Computed values

Sn2HgMgP4 (I-42m); r2SCAN+rVV10; bulk modulus: 67 GPa
MgPdO3 (P21/c); r2SCAN+rVV10; ΔHf: -1.53 eV/atom